When an interstitial Ni atom in 4H-CSi in P6_3mc (4H polytype, charge +2, spin 1, about C3v symmetry, nucleus: Ni with 6 C at 2.08 to 2.26 Å and 6 Si at 2.15 to 2.56 Å, part of the defect and with the most spin) is calculated with HSE (remark: not checked against measurements), the eQV_zz/h for ⁶¹Ni is 0.52 MHz.